DFT results

Within TASK, BaAl2ZrO6 (No. 123) is found to have a directional harmonic mean hole mass ⟨1/m_h*⟩⁻¹ of 1.874 m0.
Within PBEsol, Zn3CdGa2N2O4 (No. 1) (under uniaxial strain of -1.5% in the [100] direction) is found to have a directional harmonic mean hole mass ⟨1/m_h*⟩⁻¹ of 0.411 m0, a ΔE vs. the undeformed cell of 1.751 meV/atom and a uniaxial stress σ (positive in tension) of -2.879 GPa.
C2N2Te3 (No. 62) was studied in mTASK (remark: doubtful), where its directional harmonic mean hole mass ⟨1/m_h*⟩⁻¹ equals 0.984 m0.
Li4Si2S5O (Cm) was studied in mBJ, where its directional harmonic mean hole mass ⟨1/m_h*⟩⁻¹ equals 0.965 m0.
Within rev-vdW-DF2, SnH3Cl (No. 36) (at 1 GPa) is found to have a directional harmonic mean hole mass ⟨1/m_h*⟩⁻¹ of 1.324 m0.
beta-CuCNS (No. 160) (under uniaxial strain of -1.6% in the [11-20] direction) was studied in PBEsol, where its directional harmonic mean hole mass ⟨1/m_h*⟩⁻¹ equals 0.696 m0, its ΔE vs. the undeformed cell equals 0.578 meV/atom and its uniaxial stress σ (positive in tension) equals -0.619 GPa.
Within LDA, Na2O (P42/mnm) (remark: doubtful) is found to have a directional harmonic mean hole mass ⟨1/m_h*⟩⁻¹ of 1.193 m0.
PbMgZn2Te4 (No. 156) was studied in LDA, where its directional harmonic mean hole mass ⟨1/m_h*⟩⁻¹ equals 0.495 m0.
Within optB88-vdW, copper niobium sulfide (No. 215) (in the unit cell of Cu3VS4) is found to have a directional harmonic mean hole mass ⟨1/m_h*⟩⁻¹ of 0.731 m0.
Cs3KRb2Se6 (No. 44) was studied in r2SCAN (remark: doubtful), where its directional harmonic mean hole mass ⟨1/m_h*⟩⁻¹ equals 2.029 m0.
Within r2SCAN+D3(BJ), HP1-silicon(IV) sulfide (under uniaxial strain of -3.6% in the [001] direction) (remark: doubtful) is found to have a directional harmonic mean hole mass ⟨1/m_h*⟩⁻¹ of 1.338 m0.
Within vdW-DF-cx, CsKI2O6 (No. 6) is found to have a directional harmonic mean hole mass ⟨1/m_h*⟩⁻¹ of 1.000 m0.
Within LDA, Cs2PbZn2S4 (No. 12) ((001) biaxial strain, ε = +0.8%) is found to have a directional harmonic mean hole mass ⟨1/m_h*⟩⁻¹ of 1.177 m0.
PbMg2Se3 (No. 11) was studied in LDA, where its directional harmonic mean hole mass ⟨1/m_h*⟩⁻¹ equals 0.616 m0.
Zr2Sn3S4Se6 (No. 156) was studied in r2SCAN+D3(BJ), where its directional harmonic mean hole mass ⟨1/m_h*⟩⁻¹ equals 0.300 m0.
Within PBEsol, SrBiFeTiO6 (No. 146) (remark: not the ground state; doubtful) is found to have a directional harmonic mean hole mass ⟨1/m_h*⟩⁻¹ of 1.638 m0.
Within optB88-vdW, C12H12S4 (P21/c) (at 1 GPa) is found to have a directional harmonic mean hole mass ⟨1/m_h*⟩⁻¹ of 0.807 m0.
Li2PtBr6 (Fm-3m) was studied in LDA (remark: doubtful), where its directional harmonic mean hole mass ⟨1/m_h*⟩⁻¹ equals 0.858 m0.
Pb6SSe3Te2 (No. 156) was studied in r2SCAN (remark: doubtful), where its directional harmonic mean hole mass ⟨1/m_h*⟩⁻¹ equals 0.141 m0.
MgIn2SiO6 (No. 148) (in the unit cell of MgY2SiO6) was studied in r2SCAN, where its directional harmonic mean hole mass ⟨1/m_h*⟩⁻¹ equals 2.240 m0, its G_H equals 92.81 GPa, its Hill Young's modulus E_H equals 232.4 GPa, its elastic constant C11 equals 326.4 GPa and its elastic constant C12 equals 122.5 GPa.
C4H9NO4Se (No. 7) (at 4.5 GPa) was studied in LDA, where its directional harmonic mean hole mass ⟨1/m_h*⟩⁻¹ equals 1.358 m0.
Within r2SCAN, rhombohedral ScCuO2 ((0001) biaxial strain, ε = +3%) (remark: doubtful) is found to have a directional harmonic mean hole mass ⟨1/m_h*⟩⁻¹ of 1.038 m0.
indium pyrosilicate (No. 11) (under uniaxial strain of -0.75% in the [100] direction) was studied in PBEsol (remark: doubtful), where its directional harmonic mean hole mass ⟨1/m_h*⟩⁻¹ equals 3.772 m0.
MgO (Pm-3m) (at 12 GPa) was studied in WC, where its directional harmonic mean hole mass ⟨1/m_h*⟩⁻¹ equals 1.094 m0.